Computed values

With hybrid DFT (HSE06), we obtain for TiMo₅ (Cmmm) (lattice parameters set to VMo₅ values) a DOS within ~0.2 eV of EF of 0.361 states/eV per atom.
With rVV10, we obtain for SnMoS₄ (Cm) a DOS within ~0.2 eV of EF of 0.353 states/eV per atom, an arithmetic mean of the Voigt and Reuss shear moduli of 17.69 GPa, an E_VRH of 45.68 GPa and a Poisson's ratio (Voigt–Reuss–Hill average) of 0.291.
With BEEF-vdW, we obtain for YPt₃P (I4mm) a DOS within ~0.2 eV of EF of 0.421 states/eV per atom.
With DFT (r2SCAN), we obtain for TiNbNi₂Zn₂ (P-3m1) (at p = 10 GPa) a DOS within ~0.2 eV of EF of 0.381 states/eV per atom.
With rSCAN, we obtain for Zr2SbP (P63/mmc) a DOS within ~0.2 eV of EF of 0.245 states/eV per atom.
With HISS, we obtain for Li5Se (P-62m) a DOS within ~0.2 eV of EF of 0.319 states/eV per atom.
With rMS-RPBEl, we obtain for Zr₂AlC MAX phase a DOS within ~0.2 eV of EF of 0.310 states/eV per atom.
With r²SCAN+rVV10, we obtain for ZrWS₂Te₂ (P3m1) (lattice parameters set to TiWS₂Te₂ values) a DOS within ~0.2 eV of EF of 0.443 states/eV per atom.